{"formula": "HfCuIn", "sg": "P-62m", "xc": "SevenNet-0 (machine-learned potential)", "remark": "doubtful: it relaxed to a cell whose proportions differ from the given one's by over 8%", "VRH shear modulus G [GPa]": 17.84, "Young's modulus (Voigt–Reuss–Hill average) [GPa]": 50.87, "single-crystal elastic constant C11 [GPa]": 136.0, "single-crystal elastic constant C12 [GPa]": 96.82, "single-crystal elastic constant C13 [GPa]": 109.7, "single-crystal elastic constant C33 [GPa]": 119.1}
{"formula": "CsTlSnF6", "sg": "P312", "xc": "SevenNet-l3i5 (machine-learned potential)", "volume [A^3/atom]": 24.6}
{"formula": "Y5P4S", "sg": "Immm", "xc": "GGA-PBEsol", "K_0 [GPa]": 94}
{"formula": "BaSiF6", "sg": "R-3", "xc": "GGA-PBEsol", "electron band mass [m_e]": 0.52}